DFT results

With transition-state theory on HSE06//r2SCAN+rVV10 with r2SCAN+rVV10's prefactor, we obtain for a single Bi adatom on monolayer MoS2 (remark: the same calculation in r2SCAN+rVV10 missed its lab check on barriers; only a scale, as the barrier is under 3 kT) a rate per path of hopping in the easiest direction (25 °C) of 4.2e+11 s⁻¹, a rate per path of hopping in the easiest direction (100 °C) of 4.4e+11 s⁻¹, a rate per path of hopping in the easiest direction (250 °C) of 4.6e+11 s⁻¹ and a rate per path of hopping in the easiest direction (400 °C) of 4.7e+11 s⁻¹.
Calculations on a Ga atom (bonded to 4 O; 3.96 Å from the defect) at an O vacancy (charge +2; the missing O was bonded to 1 In, 1 Ga and 2 Zn; nearest metals Ga at 2.0 Å, Zn at 2.1 Å, Zn at 2.2 Å, In at 2.4 Å and Ga at 3.5 Å) in amorphous InGaZnO4 with DFT-r2SCAN (remark: such values missed their lab check; a learned potential made the glass) yield a quadrupole coupling C_Q of ⁷¹Ga of -13.3 MHz and a field-gradient asymmetry η of 0.60.
With harmonic transition-state theory on rev-vdW-DF2, we obtain for the reaction RuH(PF3)* → Ru(PF3)* + H* on Ru/Si-terminated CsCl-type RuSi(110) (remark: this method missed its lab check on barriers) a log10 of the forward rate constant in s⁻¹ (200 °C) of 7.3, a log10 of the forward rate constant in s⁻¹ (300 °C) of 8.4, a log10 of the forward rate constant in s⁻¹ (400 °C) of 9.1 and a log10 of the backward rate constant in s⁻¹ (300 °C, per site at unit coverages) of 12.1.
Calculations on the band of the bend of OH bonded to Hf (mixed with the bend of OH bonded to two Hf; the lower in wavenumber of 2 such; one mode per cell) at the reacting site after the step O-H* + HfI4 → O-HfI3* + HI on hydroxylated m-HfO$_{2}$($\bar{1}$11) surface (OH coverage: 2.3 nm⁻² terminal, 2.3 nm⁻² bridging) (slab model with a cell area of 1.3 nm²) with r2SCAN+rVV10 (remark: not checked against measurements; the product may have lower forms) yield an infrared intensity (per cell, field normal to the surface) of 3.5 km/mol.